Simulation summary

PBEsol ΔSCF on r2SCAN+rVV10 geometries run on α-cristobalite SiO2(101) with 4.9 single silanols per nm², C atom (in a molecule with no bond to the surface; bonded to 2 H, C and Ru; one of 2 alike) of intact adsorbed (2,4-dimethylpentadienyl)(ethylcyclopentadienyl)ruthenium, coverage 0.61 per nm² (remark: its lab check passed, but had no case like this) finished: C 1s core-electron binding energy (CEBE) from the adsorbate-free substrate's vacuum level on a scale anchored to one measured line = 289.24 eV
RPBE ΔSCF on r2SCAN+rVV10 geometries run on clean Mo(110) surface, C atom (in C8H13Pt; bonded to H and 2 C, and to 2 Mo of the surface) of the adsorbed product of the step Pt(MeCp)Me3 → Pt(MeCp)Me2* + Me*, surface concentration Γ = 0.89 nm⁻² (remark: its lab check passed, but had no case like this; the product may have lower forms) finished: C 1s core-electron binding energy (CEBE) from EF on a scale anchored to one measured line = 284.19 eV
RPBE ΔSCF on r2SCAN+rVV10 geometries run on clean Co(0001) surface, C atom (in C2H5; bonded to 3 H and C, and to Co of the surface) of reacted EtI (split into C2H5 (on Co) and I (on Co)), surface concentration Γ = 1.19 nm⁻² (remark: its lab check passed, but had no case like this; other products may be lower) finished: C 1s core-electron binding energy (CEBE) from EF on a scale anchored to one measured line = 284.72 eV
r2SCAN ΔSCF on r2SCAN+rVV10 geometries run on amorphous Al2O3 with 7.2 F per nm², C atom (bonded to H, N and C; one of 2 alike) of intact adsorbed pyridine, coverage 0.90 per nm² (remark: its lab check passed, but had no case like this; one small patch, and a learned potential made the glass; the surface is metastable, as it has a lower form) finished: C 1s core-electron binding energy (CEBE) from the adsorbate-free substrate's vacuum level on a scale anchored to one measured line = 292.69 eV
PBEsol ΔSCF on r2SCAN+rVV10 geometries run on clean Ru(0001) surface, C atom (in C4H12N2Si; bonded to 3 H and N; one of 4 alike) of reacted SiH2(NMe2)2 (split into C4H13N2Si (on Ru) and H (on Ru)), surface concentration Γ = 0.99 nm⁻² (remark: its lab check passed, but had no case like this; other products may be lower; the hole is probably overscreened in this small cell; a charge-transfer final state, so the main line may lie higher) finished: C 1s core-electron binding energy (CEBE) from EF on a scale anchored to one measured line = 285.62 eV
HSE06 ΔSCF on r2SCAN+rVV10 geometries run on hydroxylated monoclinic HfO2(-111) surface (2.3 terminal OH/nm², 2.3 bridging OH/nm²), C atom (in C13H17Hf; bonded to 3 C and Hf; one of 2 alike) of the adsorbed product of the step O-H* + Hf(MeCp)2Me(OMe) → O-Hf(MeCp)2Me* + MeOH, surface concentration Γ = 0.76 nm⁻² (remark: its lab check passed, but had no case like this; the product may have lower forms) finished: C 1s core-electron binding energy (CEBE) from the adsorbate-free substrate's vacuum level on a scale anchored to one measured line = 289.70 eV
r2SCAN ΔSCF on r2SCAN+rVV10 geometries run on clean W(110) surface, C atom (bonded to H, 2 C and Ru; one of 3 alike) of intact adsorbed (2,4-dimethylpentadienyl)(ethylcyclopentadienyl)ruthenium, surface concentration Γ = 0.88 nm⁻² (remark: its lab check passed, but had no case like this; partly dissociated, with a bond stretched by over 18%) finished: C 1s core-electron binding energy (CEBE) from EF on a scale anchored to one measured line = 284.67 eV
PBEsol ΔSCF on r2SCAN+rVV10 geometries run on clean RuAl(110), C atom (in CH3; bonded to 3 H, and to 2 Ru and Al of the surface) of reacted ZnMe2 (split into CH3Zn (on Ru) and CH3 (on Al and Ru)), surface concentration Γ = 1.00 nm⁻² (remark: its lab check passed, but had no case like this; other products may be lower) finished: C 1s core-electron binding energy (CEBE) from EF on a scale anchored to one measured line = 284.16 eV
PBEsol ΔSCF on r2SCAN+rVV10 geometries run on gaseous bis(ethylcyclopentadienyl)ruthenium (Ru(EtCp)2), C atom (bonded to H, 2 C and Ru; the lower in binding energy of 2 such; one of 4 alike), isolated, in vacuum (remark: its lab check passed, but lacked some of these elements) finished: C 1s BE (vs. E_vac, one-point calibration to experiment) = 289.90 eV, XPS chemical shift of C 1s vs. C bonded to 4 H in CH4(g) = -0.94 eV
RPBE ΔSCF on r2SCAN+rVV10 geometries run on (2×2)-O_fcc/Ir(111) at θ_O = 0.25, C atom (bonded to 3 F and C) of intact adsorbed CF3COOH, surface concentration Γ = 0.98 nm⁻² (remark: its lab check passed, but had no case like this; at best metastable, as a reacted form is lower; a bond of the surface opens) finished: C 1s core-electron binding energy (CEBE) from EF on a scale anchored to one measured line = 290.93 eV
r2SCAN ΔSCF on r2SCAN+rVV10 geometries run on hydroxylated (001) surface of anatase TiO2 with 4.7 terminal OH groups per nm², C atom (in C6H19N2Si, which has no bond to the surface; bonded to 3 H and Si; C-Si 1.86 Å) of reacted SiMe2(NMe2)2 (turned into C6H19N2Si (with H from the slab, with no bond to the surface)), surface concentration Γ = 0.78 nm⁻² (remark: its lab check passed, but had no case like this; the real surface's full reconstruction is left out; other products may be lower) finished: C 1s core-electron binding energy (CEBE) from the adsorbate-free substrate's vacuum level on a scale anchored to one measured line = 291.01 eV
PBEsol ΔSCF on r2SCAN+rVV10 geometries run on Cl-terminated Si(100)-(2×1) (one Cl per dimer atom), C atom (in C7H6O; bonded to H, O and C, and to Si of the surface) of reacted benzaldehyde (inserted into a surface Si-Si bond), surface concentration Γ = 0.85 nm⁻² (remark: its lab check passed, but had no case like this; other products may be lower) finished: C 1s core-electron binding energy (CEBE) from the adsorbate-free substrate's vacuum level on a scale anchored to one measured line = 290.97 eV